Calculated properties

Compound; Case; Theory; Remark; Result
a-SiO2 (4.1 OH/nm²); "reaction O-H* + LaCp3 → O-La(C5H5)2* + CpH (LaCp3 = tris(cyclopentadienyl)lanthanum) at a full inhibitor layer of (dimethylamino)trimethylsilane (bound by SiMe3(NMe2) + H* → SiC3H9* + C2H7N; 2.8 per nm²), less one molecule per cell,, 1.45 nm² cell, gas at 10 Pa"; transition-state theory on rev-vdW-DF2//r2SCAN+rVV10; "not checked against measurements; one patch of a glass that a learned potential made; the slab has a lower form; with estimated vibrations"; "log10 of the net rate per site in s⁻¹, ignoring competing reactions (150 °C) -0.3; log10 of the net rate per site in s⁻¹, ignoring competing reactions (250 °C) -0.7; log10 of the net rate per site in s⁻¹, ignoring competing reactions (350 °C) -0.9"
pristine Cu(111); "Co(CO)3(NO) adsorbed on a full inhibitor layer of butanethiol (bound by BuSH → C4H9S* + ½ H2; 6.1 per nm²), 1.48 nm² cell"; r2SCAN+rVV10; -; "shortest distance from the molecule's O to an inhibitor's H 2.78 Å; height of the precursor's Co above the undisturbed layer's top heavy atom 3.8 Å; net Bader charge of the adsorbed molecule -0.11 e"
a-HfO2 (6.7 OH/nm²); "tris(cyclopentadienyl)lanthanum adsorbed on a full inhibitor layer of butanethiol (bound by BuSH + OH* → C4H9S* + H2O; 3.3 per nm²), less one molecule per cell,, 1.19 nm² cell"; transition-state theory on ωB97M-V//r2SCAN+rVV10; "not checked against measurements; one patch of a glass that a learned potential made; with estimated vibrations"; "Arrhenius activation energy of molecular desorption (250 °C) 1.64 eV; log10 of the rate constant of molecular desorption in s⁻¹ (150 °C) -0.4; log10 of the rate constant of molecular desorption in s⁻¹ (250 °C) 3.4; log10 of the rate constant of molecular desorption in s⁻¹ (350 °C) 5.9"
bare (100) face of TiN; tris(acetylacetonato)iridium adsorbed, 1.78 nm² cell; rev-vdW-DF2//r2SCAN+rVV10; "not checked against measurements; the adsorbed molecule has a nearly broken bond"; molecular adsorption energy (negative if bound) -3.05 eV